DFT results

formula & space group & theory & ¹¹⁹Sn QS [mm/s] \\
\hline
Cs2SnH2F4 & I4/mmm & r2SCAN+rVV10 & 3.45 \\
SnB₂F₈ & P4/nnc & r2SCAN & 0.03 \\